## SiO₂ (silica) in C2/m
r2SCAN results
E_f: -3.00 eV/atom
experiment: SiO2 (α-quartz): formation enthalpy = -910.7 kJ/mol, or -3.146 eV/atom (298 K, assessed for consistency with phase equilibria)

## MgTi in P4/nmm
r2SCAN results
E_f: 0.02 eV/atom

## LaYTe2O2 in Aea2
PBEsol results
E_f: -2.38 eV/atom

## silver aluminum gallium selenide (Ag₄Al₃GaSe₈) in P1
r²SCAN+SOC results
remark: doubtful: it includes the strain energy of another functional's geometry
E_f: -0.69 eV/atom

## cesium thallium zinc antimonide (CsTlZn₂Sb₂) in P3̄m1
PBEsol results
E_f: -0.17 eV/atom

## Sr₂Pb₄TeSe₅ in C2
HSE06 results
E_f: -1.12 eV/atom

## ordered CdS₀.₄Te₀.₆ in Imm2
LDA results
remark: doubtful: it includes the strain energy of another functional's geometry
E_f: -0.45 eV/atom

## ordered Ba₂Si₀.₅Ge₀.₅ in R3̄m
HSE06 results
remark: doubtful: it includes the strain energy of another functional's geometry
E_f: -0.45 eV/atom

## barium hafnium zirconium oxide (Ba₆HfZr₃O₁₄) in Amm2
PBEsol results
E_f: -3.33 eV/atom

## Pt-Sn compound Pt₇Sn₃ in C2/m
PET-OMat-S (machine-learned potential) results
E_f: -0.35 eV/atom

## magnesium titanium carbide (MgTi₂C) in R3̄m
PET-MAD-S 1.6 (machine-learned potential) results
E_f: -0.59 eV/atom

## Ti5S4 in I4/m
PBEsol results
E_f: -1.40 eV/atom